Calculated properties

| Formula | Symmetry | System | Functional | Result |
|---|---|---|---|---|
| CuSbF6 | Fm-3m, #225 | neutral fluorine vacancy (V_F), cell size N_atoms = 32 | DFT-r2SCAN | DOS near EF (about ±0.4 eV) 0.203 states/eV per atom; spin polarization near EF -62.57 %; total magnetic moment per cell 1 μ_B; maximum site-projected spin moment 0.462 μ_B |
| MgNi2Si2 | I4/mmm, #139 | - | DFT-PBEsol | calculated bandgap 0.00 eV |